## Sc3CoAl3Sn2 [P31m, trigonal], Ga atom occupying an Al lattice site, sublattice concentration 1/9
DFT-r2SCAN results
lattice parameter along the a axis: 6.965 Å
cell parameter along the c axis: 4.064 Å
⟨dNN⟩ (dopant site, 10-fold coordination): 2.825 Å
change in cell volume per atom: -0.049 %

## PbMn2Br6 [C2/m, monoclinic], isolated sheet, 2L
HISS results
largest local magnetic moment (spin contribution): 4.698 μ_B

## Ti10PtSb5 [I422, tetragonal], neutral Ti vacancy (15-fold site), periodic cell with 32 atoms
DFT-r2SCAN results
mean density of states in a window of roughly ±0.4 eV centred on EF: 0.895 states/eV per atom

## In4Al3P6As [P1, triclinic]
DFT-HSE06 results
calculated maximum bandgap in the neighbourhood of the Fermi energy: 1.989 eV
calculated gap between the highest occupied and lowest unoccupied levels: 1.989 eV

## In2AlAsSb2 [I-4m2], (100) surface, 6.6 Å film
r2SCAN+rVV10 results
surface energy σ: 0.7 J/m2

## (001) BiAlO3 surface [Pcca, orthorhombic], film 19.6 angstroms in thickness
MACE-MPA-0 (machine-learned potential) results
surface energy σ: 1.3 J/m2

## RuRh2Pt [I-4m2, tetragonal]
DFT-r2SCAN results
lattice parameter along the a axis: 3.816 Å
cell parameter along the c axis: 7.703 Å
theoretical density: 14.86 g/cc
mean nearest-neighbor separation: 2.698 Å
minimum atomic pair distance r_min: 2.698 Å

## VMo2NbO8 [Cmmm], neutral O vacancy (next to 1 Mo, 1 Nb and 1 V), 24-atom cell
r2SCAN+D3(BJ) results
remark: not the ground state
mean density of states in a window of roughly ±0.4 eV centred on EF: 0.280 states/eV per atom
electron spin polarization in an energy window around EF: 27.05 %
total spin magnetic moment of the cell: 6.016 μ_B
largest local magnetic moment (spin contribution): 1.539 μ_B

## Ti6Ag3Au5 [Amm2, orthorhombic]
DFT-r2SCAN results
remark: doubtful
E_f: -0.3 eV atom⁻¹

## V6MoAl [Pm-3, cubic], neutral antisite Mo on the vanadium sublattice, 32-atom simulation cell, with respect to the elemental phases
r2SCAN+SOC results
formation energy E_f: -0.1 eV

## Ta3Ge2 [P4/mbm], (100) surface, 10.2 Å film
DFT-PBEsol results
work function Φ: 4.5 eV

## La2PdCu [Amm2, orthorhombic]
PET-OMat-S (machine-learned potential) results
Hill shear modulus: 10.99 GPa
modulus of elasticity (Hill average): 30.90 GPa
ν (Hill average): 0.406
polycrystalline longitudinal sound velocity: 3.094 km s⁻¹
speed of sound (shear waves, polycrystal): 1.232 km s⁻¹
Debye temperature (elastic): 140.8 K